With HSE06, we obtain for In2Al2PAs3 (space group P3m1) (biaxially strained by -1.2% in the (10-10) plane) (remark: without LO-TO splitting) a maximum zone-center phonon frequency (no LO-TO splitting) of 440 cm-1.